Computed values

Zr3N2 in R-3c, neutral Zr self-interstitial, 30-atom cell, Zr-rich by DFT (r2SCAN) → energy of formation 7.2 eV
Cd6HgS4Se3 in R3m, neutral Hg-on-S antisite (site 1 of 4), 42-atom cell, from the pure elements by DFT (LDA) (remark: doubtful: it includes the strain energy of another functional's geometry) → energy of formation 3.0 eV
PdP2S6 in C2, sheet, 2 layers by rev-vdW-DF2 → conduction band minimum below the vacuum level 5.5 eV
CuIrIn4 in P4/mmm by hybrid DFT (HSE06) → mean atomic volume 21 Å³ per atom
Nb6CN2 in P312 by PBEsol+DMFT → largest long-lived d-shell local moment in the paramagnetic state 0.000 μB, max. instantaneous d moment 1.683 μB
LaTi2Ir2 in I4/mmm, neutral La vacancy, 25-atom cell by hybrid DFT (HSE06) → DOS near E_F (about ±0.4 eV) 0.700 states/eV per atom
Ag3Cu4 in R3, Au-for-Cu substitution (site 1 of 2), 1 in 16 by SevenNet-l3i5 (machine-learned potential) → substitution energy E_sub -0.2 eV
CdSnSb2 in I-42d by GAM → ΔH_f 0.0 eV atom⁻¹
Zr2Pt3Se10 in P-3m1, neutral Pt vacancy (site 2 of 2), 45-atom cell by DFT (r2SCAN) → DOS near E_F (about ±0.4 eV) 0.183 states/eV per atom
V2TiMoO8 in Cmm2, S-for-O substitution (site 3 of 4), 1 in 16 by DFT (r2SCAN) → lattice constant a 6.703 angstrom, b-axis lattice constant 6.511 angstrom, unit-cell parameter c 6.008 angstrom, avg. dopant–NN distance (3 neighbors) 2.273 angstrom, relative change in volume per atom 5.470 %
Si(010) slab in P21/m, 5.8 Å film, hydrogen-capped by hybrid DFT (HSE06) → theoretical minimum vertical band gap 3.125 eV, γ (relative to bulk and molecular H2) 0.063 J m-2; vs expt.: bulk Si (Fd-3m): smallest direct gap = 3.48 eV
Sr2ZnPAs in Cmc21 by DFT (PBEsol) → lowest ω_opt(Γ) (< 0 if imaginary) 76.37 cm⁻¹
MgAg5Ga6(010) slab in C2/m, 8.8 Å film by DFT (LDA) (remark: doubtful: it includes the strain energy of another functional's geometry) → E_surf 0.9 J m-2
IrAlO4(100) slab in Cmmm, 6.2 Å film by DFT (PBEsol) → DOS near E_F (about ±0.2 eV) 0.449 states/eV per atom
ZrReSe4, In-for-Re substitution in a sheet, 1 in 6 by DFT (PBEsol) → substitution energy E_sub 0.3 eV
MnS in I-4m2, Fe-for-Mn substitution, 1 in 16 by DFT (r2SCAN) → total spin magnetic moment of the cell 1 μB, highest spin magnetic moment among all atomic sites 4.267 μB